We ran PBEsol ΔSCF on r2SCAN+rVV10 geometries on an N atom (in C2H6N; bonded to 2 C, and to 2 Rh of the surface) of the adsorbed product of the step SiMe3(NMe2) → SiMe3* + NMe2* on bare Rh(111) (coverage 1.01 per nm²) (remark: its lab check passed, but had no case like this; the product may have lower forms) and found that its N 1s core-level binding energy relative to E_F (calibrated against one experimental peak) is 398.63 eV.
We ran RPBE ΔSCF on r2SCAN+rVV10 geometries on a surface N atom (bonded to 5 Ti, and to Zr of the adsorbate; 0.1 Å above the adsorbate-free surface's top heavy atom) beside the adsorbed product of the step Zr(NMe2)4 → Zr(NMe2)3* + NMe2* on bare TiN(100) (coverage 0.86 per nm²) (remark: its lab check passed, but had no case like this; the program warned about the relaxation's electronic state; the product may have lower forms) and found that its N 1s core-level binding energy relative to E_F (calibrated against one experimental peak) is 397.45 eV and its N 1s core-level shift with respect to the substrate line is 0.23 eV.
When an N atom (in C2H6NZr; bonded to 2 C and Zr) of the adsorbed product of the step O-H* + (O)2Zr(NMe2)2* → (O)3Zr(NMe2)* + HNMe2 (earlier: Zr(NMe2)4 binds at O-H and loses NMe2 as HNMe2, then the grafted group loses NMe2 as HNMe2 to another O-H) on monoclinic ZrO₂(1̄11) hydroxylated to 4.5 bridged OH groups/nm² (at a coverage of 0.75/nm²) is calculated with HSE06 ΔSCF on r2SCAN+rVV10 geometries (remark: its lab check passed, but had no case like this; the product may have lower forms), the N 1s core-level binding energy (CLBE, from the surface's pre-adsorption vacuum level, aligned to one measured peak) is 402.01 eV.
We ran r2SCAN ΔSCF on r2SCAN+rVV10 geometries on an N atom (in C2H6N; bonded to 2 C, and to 2 Zn of the surface) of the adsorbed product of the step Zr(NMe2)4 → Zr(NMe2)3* + NMe2* on bare (101̄0) facet of hexagonal wurtzite ZnO (at a coverage of 0.75/nm²) (remark: its lab check passed, but had no case like this; the product may have lower forms) and found that its N 1s core-level binding energy (CLBE, from the surface's pre-adsorption vacuum level, aligned to one measured peak) is 403.13 eV.
When an N atom (in C4H12N2Zr; bonded to 2 C and Zr, and to Hf of the surface) of the adsorbed product of the step O-H* + O-Zr(NMe2)3* → (O)2Zr(NMe2)2* + HNMe2 (earlier: Zr(NMe2)4 binds at O-H and loses NMe2 as HNMe2) on hydroxylated monoclinic HfO₂(1̄11) surface (2.3 terminal OH/nm², 2.3 bridging OH/nm²) (at a coverage of 0.76/nm²) is calculated with HSE06 ΔSCF on r2SCAN+rVV10 geometries (remark: its lab check passed, but had no case like this; the product may have lower forms), the N 1s core-level binding energy (CLBE, from the surface's pre-adsorption vacuum level, aligned to one measured peak) is 403.08 eV.
We ran r2SCAN ΔSCF on r2SCAN+rVV10 geometries on a surface N atom (bonded to 2 H and Si, and to Si of the adsorbate; donating an H bond to N; 0.1 Å below the adsorbate-free surface's top heavy atom) beside intact adsorbed SiH2I2 on Si(100)-(2×1), with one NH2 and one H on each dimer, and every NH2 on the same side of the row (coverage 0.85 per nm²) (remark: its lab check passed, but had no case like this; at best metastable, as a reacted form is lower) and found that its N 1s core-level binding energy (CLBE, from the surface's pre-adsorption vacuum level, aligned to one measured peak) is 403.25 eV.
We ran r2SCAN ΔSCF on r2SCAN+rVV10 geometries on a surface N atom (bonded to 2 Si, and to Si of the adsorbate; 0.2 Å below the adsorbate-free surface's top heavy atom) beside reacted SiH2(NEt2)2 (split into C8H21N2Si (on N and Si) and H (on Si)) on clean β-Si₃N₄(0001) slab (at a coverage of 0.67/nm²) (remark: its lab check passed, but had no case like this; the surface is metastable, as it has a lower form; other products may be lower) and found that its N 1s core-level binding energy (CLBE, from the surface's pre-adsorption vacuum level, aligned to one measured peak) is 403.34 eV, its N 1s core-level shift with respect to the substrate line is 0.71 eV, its initial-state N 1s chemical shift referenced to the substrate signal is 0.65 eV and its N 1s final-state shift vs. the substrate line is 0.06 eV.
When an N atom (in C2H6N; bonded to 2 C, and to 2 W of the surface) of the adsorbed product of the step Ta(NMe2)5 → Ta(NMe2)4* + NMe2* on bare W(110) (coverage 0.88 per nm²) is calculated with RPBE ΔSCF on r2SCAN+rVV10 geometries (remark: its lab check passed, but had no case like this; the product may have lower forms), the N 1s core-level binding energy relative to E_F (calibrated against one experimental peak) is 398.81 eV.
When an N atom (in H3N2; bonded to 2 H and N, and to Cu of the surface) of the adsorbed product of the step N2H4 → NHNH2* + H* (N2H4 dissociates at a bond to H) on uncovered (111) face of copper (at a coverage of 1.14/nm²) is calculated with r2SCAN ΔSCF on r2SCAN+rVV10 geometries (remark: the product may have lower forms), the N 1s core-level binding energy relative to E_F (calibrated against one experimental peak) is 400.22 eV.
We ran PBEsol ΔSCF on r2SCAN+rVV10 geometries on an N atom (in C2H6N; bonded to 2 C, and to 2 Mo of the surface; one of 2 alike) of the adsorbed product of the step Ti(NMe2)3* → Ti(NMe2)2* + NMe2* (earlier: Ti(NMe2)4 dissociates at its bond to NMe2) on uncovered (110) face of molybdenum (at a coverage of 0.89/nm²) (remark: its lab check passed, but had no case like this; the product may have lower forms) and found that its N 1s core-level binding energy relative to E_F (calibrated against one experimental peak) is 398.64 eV.
When an N atom (in C8H24N4Ta; bonded to 2 C and Ta; one of 2 alike) of the adsorbed product of the step Ta(NMe2)5 → Ta(NMe2)4* + NMe2* on uncovered (111) face of iridium (at a coverage of 0.98/nm²) is calculated with PBEsol ΔSCF on r2SCAN+rVV10 geometries (remark: its lab check passed, but had no case like this; the product may have lower forms; a charge-transfer final state, so the main line may lie higher), the N 1s core-level binding energy relative to E_F (calibrated against one experimental peak) is 398.10 eV.